Computed values

Calculations on the (100) face of Pt2GeSi in Pmn2_1 (5.4 Å film) with GGA-PBE yield a work function of 4.8 eV.